Calculations on Pb at the Si position (next to 4 Si) in ordered Si0.5Sn0.5 (I-4) (1 in 15) with DFT-HSE06 (remark: doubtful: it includes the strain energy of another functional's geometry) yield a ΔE_sub of 0.8 eV. With DFT (LDA), we obtain for P at the Se position (site 2 of 3) in HgZn5Se3Te3 (P3m1) (1 in 12) a ΔE_sub of 1.6 eV. With DFT-HSE06, we obtain for Sn at the In position (site 7 of 7) in In7AsSb6 (Cm) (1 in 21) (remark: doubtful: it includes the strain energy of another functional's geometry) a ΔE_sub of 0.9 eV. Calculations on Sr at the Ba position in BaPtCu (P-6m2) (1 in 8) with SOGGA yield a ΔE_sub of 0.0 eV. Calculations on Pd at the Pt position in Pt2Cu2Al (R-3m) (1 in 14) with MACE-MPA-0 (machine-learned potential) yield a ΔE_sub of 0.1 eV. With DFT-HSE06, we obtain for Cl at the O position (site 1 of 3) in CaHfGeO5 (C2/c) (1 in 20) a ΔE_sub of 4.7 eV. Calculations on Ga at the Tl position (site 1 of 2) in TlInBr3 (R3) (1 in 6) with DFT-r2SCAN yield a ΔE_sub of 1.1 eV. With rSCAN, we obtain for Zr at the La position (9-fold site) in ordered La4As2.5P0.5 (I-4) (1 in 16) (remark: doubtful: it includes the strain energy of another functional's geometry) a ΔE_sub of 1.3 eV. With DFT-r2SCAN, we obtain for Sn substituting for As in RuAsP (P2/m) (1 in 8) a ΔE_sub of 1.8 eV. Calculations on Ta at the Mo position (site 2 of 2) in Mo2AlC (R3m) (1 in 14) with DFT-HSE06 yield a ΔE_sub of -0.8 eV. Calculations on Te substituting for S in Rb2Zn3S4 (Ibam) (1 in 16) with r2SCAN-L (remark: doubtful: it includes the strain energy of another functional's geometry) yield a ΔE_sub of 1.0 eV. With PET-OMat-S (machine-learned potential), we obtain for Al at the Os position in Li2OsCl6 (R-3) (1 in 4) (remark: doubtful: it includes the strain energy of another functional's geometry) a ΔE_sub of -4.5 eV. Calculations on In at the Mg position in MgZnGaAl2 (I4mm) (1 in 5) with mBEEF (remark: doubtful: it includes the strain energy of another functional's geometry) yield a ΔE_sub of 0.6 eV. Calculations on O at the N position (site 1 of 3) in YSc3In2N6 (C2) (1 in 18) with DFT-r2SCAN yield a ΔE_sub of -2.2 eV. Calculations on Zn at the Si position in scheelite-type zirconium(IV) silicate (1 in 8) with r2SCAN+rVV10 yield a ΔE_sub of 8.5 eV. Calculations on Se at the S position (site 3 of 3) in La3TiAlS7 (P63) (1 in 14) with DFT-PBEsol yield a ΔE_sub of 0.4 eV. Calculations on Bi substituting for P in zinc-blende BP (F-43m) (1 in 27) with DFT-HSE06 (remark: doubtful: it includes the strain energy of another functional's geometry) yield a ΔE_sub of 4.2 eV. With DFT-r2SCAN, we obtain for Zn at the Mg position in CaMgIn (I4/mmm) (1 in 10) a ΔE_sub of 0.2 eV. With PET-OMAD-S (machine-learned potential), we obtain for Bi at the Si position (site 4 of 7) in Si7C3 (Cm) (1 in 21) a ΔE_sub of 2.2 eV. Calculations on Ga substituting for Fe in MnFe2Ni2 (R-3m) (1 in 14) with DFT-r2SCAN yield a ΔE_sub of -0.6 eV. Calculations on Sn at the Al position in Pt2PdAl (Fmmm) (1 in 8) with r2SCAN+SOC (remark: doubtful: it includes the strain energy of another functional's geometry) yield a ΔE_sub of 1.3 eV. With DFT-HSE06, we obtain for Mo substituting for W in Al2WO6 (P42/mnm) (1 in 4) (remark: doubtful: it includes the strain energy of another functional's geometry) a ΔE_sub of 1.2 eV. Calculations on Ni at the Co position in CoSi4 (P3121) (1 in 6) with vdW-DF-cx (remark: doubtful: it includes the strain energy of another functional's geometry) yield a ΔE_sub of 0.6 eV. With PET-MAD-S 1.6 (machine-learned potential), we obtain for Sn substituting for Ti (next to 6 N) in TiMoCN (P-3m1) (1 in 8) a ΔE_sub of 6.2 eV.